Calculated properties

compound  system  theory  remark  ¹⁷O quadrupolar coupling constant CQ [MHz]  Voronoi spin population of the atom [electrons]
baddeleyite-type hafnium oxide  F–Sr defect pair (F_{O}–Sr_{Hf}), charge 0, spin 1/2, on the O site with 3 Hf at a mean 2.08 Å, about C1 symmetry, nucleus: O with 2 Hf at 2.03 to 2.10 Å, 1 O at 2.09 Å and 1 Sr at 2.37 Å, with the most spin  r²SCAN on HSE06 geometries  this charge is never the stable one  -8.39  0.531